Simulation summary

3C-SiC (space group F-43m), Ba on C's site by DFT-HSE06 → photoluminescence linewidth at room temperature for recombination of a conduction-band electron with the defect in charge state +3 0.31 eV